DFT results

Q: What does DFT (r2SCAN) give for tetragonal U₂FeAl₂₀ (I-42m, #121)?
A: The mean Bader basin volume (U) is 23.4 Å³, the mean Bader basin volume (Fe) is 35.4 Å³ and the mean Bader basin volume (Al) is 15.9 Å³.

Task: estimate the r²SCAN+rVV10 result for orthorhombic Cs₂HgCl₄ (cesium tetrachloromercurate) (Pnma, #62).
Answer: mean Bader basin volume (Cs) 38.7 Å³, mean Bader basin volume (Hg) 24.4 Å³ and mean Bader basin volume (Cl) 34.7 Å³

Task: estimate the r²SCAN+rVV10 result for tetragonal TbAgTe₂ (P-42₁m, #113).
Answer: mean Bader basin volume (Ag) 23.3 Å³, mean Bader basin volume (Tb) 17.9 Å³ and mean Bader basin volume (Te) 38.0 Å³

Q: What does r²SCAN+U give for NaBaPuCl6 (P-31c)?
A: The mean Bader basin volume (Na) is 9.2 Å³, the mean Bader basin volume (Ba) is 28.8 Å³, the mean Bader basin volume (Pu) is 20.5 Å³ and the mean Bader basin volume (Cl) is 37.3 Å³.

Task: estimate the DFT (r2SCAN) result for cubic Mg₄Pd₇Si₆ (Im-3m, #229).
Answer: mean Bader basin volume (Mg) 5.7 Å³, mean Bader basin volume (Pd) 19.8 Å³ and mean Bader basin volume (Si) 16.6 Å³

Task: estimate the r²SCAN+rVV10 result for monoclinic C₄H₄N₂O₃ (P2₁/c, #14).
Answer: mean Bader basin volume (C) 5.6 Å³, mean Bader basin volume (H) 4.2 Å³, mean Bader basin volume (O) 18.3 Å³ and mean Bader basin volume (N) 13.1 Å³

Q: What does DFT (r2SCAN) give for triclinic MnRu₂Rh₉ (P-1, #2)?
A: The mean Bader basin volume (Mn) is 9.9 Å³, the mean Bader basin volume (Ru) is 13.7 Å³ and the mean Bader basin volume (Rh) is 14.1 Å³.

Q: What does r²SCAN+rVV10 give for monoclinic HgZn₂Se₃ (Cc, #9)?
A: The mean Bader basin volume (Hg) is 26.0 Å³, the mean Bader basin volume (Zn) is 14.7 Å³ and the mean Bader basin volume (Se) is 30.3 Å³.

Task: estimate the DFT (r2SCAN) result for tetragonal ZnGa₂AlAs₄ (I-42m, #121).
Answer: mean Bader basin volume (Zn) 15.9 Å³, mean Bader basin volume (Ga) 16.8 Å³, mean Bader basin volume (Al) 7.7 Å³ and mean Bader basin volume (As) 31.0 Å³

Q: What does DFT (r2SCAN) give for bcc radium?
A: The mean Bader basin volume (Ra) is 72.7 Å³.

Task: estimate the DFT (r2SCAN) result for monoclinic CrAmOS₂ (C2/m, #12).
Answer: mean Bader basin volume (Cr) 9.4 Å³, mean Bader basin volume (Am) 17.8 Å³, mean Bader basin volume (O) 11.2 Å³ and mean Bader basin volume (S) 22.1 Å³

Task: estimate the DFT (r2SCAN) result for hexagonal CaMn₂Ga₉ (P6/mmm, #191).
Answer: mean Bader basin volume (Ca) 16.0 Å³, mean Bader basin volume (Mn) 12.8 Å³ and mean Bader basin volume (Ga) 18.9 Å³